amorphous form of AlF3, reaction Al* + 3 F* + 2 C2H6(g) → Al vacancy + AlF(C2H5)2(g) + 2 HF(g) at a top Al atom (originally bonded to 5 F), surface unit cell of 1.39 nm²
functional: ωB97M-V//r2SCAN+rVV10
remark: r2SCAN+rVV10 missed its lab check on which materials etch; one site of one small amorphous model
overall energy of reaction per atom etched: 8.08 eV

(100) HfF4 surface, reaction Hf* + 4 F* + 2 CH4(g) → Hf vacancy + HfF2(CH3)2(g) + 2 HF(g) at a top Hf atom (originally bonded to 6 F), surface unit cell of 1.52 nm²
functional: rev-vdW-DF2//r2SCAN+rVV10
remark: r2SCAN+rVV10 missed its lab check on which materials etch
overall energy of reaction per atom etched: 7.26 eV

chlorinated monoclinic HfO2(-111), with 9.2 Cl per nm², reaction Hf* + 4 Cl* + 4 Hacac(g) → Hf vacancy + Hf(acac)4(g) + 4 HCl(g) at a top Hf atom (originally bonded to 4 O and 3 Cl), 1.31 nm² cell
functional: HSE06-D3(BJ)//r2SCAN+rVV10
remark: r2SCAN+rVV10 missed its lab check on which materials etch; includes the strain of a crowded layer; may include a rearrangement of the surface
overall energy of reaction per atom etched: 1.44 eV

(-111) surface of β-ZrF4, reaction Zr* + 4 F* + 4 CH4(g) → Zr vacancy + Zr(CH3)4(g) + 4 HF(g) at a top Zr atom (originally bonded to 6 F), surface unit cell of 1.80 nm²
functional: ωB97M-V//r2SCAN+rVV10
remark: r2SCAN+rVV10 missed its lab check on which materials etch
overall energy of reaction per atom etched: 12.58 eV

fluorinated α-Al2O3(0001) with 15.3 F/nm², reaction Al* + 3 F* + Hhfac(g) → Al vacancy + AlF2(hfac)(g) + HF(g) at a top Al atom (originally bonded to 3 O and 3 F), surface unit cell of 1.37 nm²
functional: rev-vdW-DF2//r2SCAN+rVV10
remark: r2SCAN+rVV10 missed its lab check on which materials etch
overall energy of reaction per atom etched: 3.20 eV

amorphous form of HfF4, reaction Hf* + 4 F* + CH3OH(g) → Hf vacancy + HfF3(OCH3)(g) + HF(g) at a top Hf atom (originally bonded to 6 F), surface unit cell of 1.39 nm²
functional: r2SCAN+rVV10
remark: this method missed its lab check on which materials etch; one site of one small amorphous model
overall energy of reaction per atom etched: 3.36 eV